LiP3TaTl (No. 40) by GGA-PBEsol => density of states N(E) averaged over approximately EF ± 0.4 eV 0.302 states/eV per atom
HgZn2O3 (R3), +1.2% biaxial strain in the (0001) plane by SevenNet-0+D3(BJ) (machine-learned potential) => strain-induced change in total energy 1.747 meV/atom, mean in-plane stress σ∥ (positive = tensile) 1.662 GPa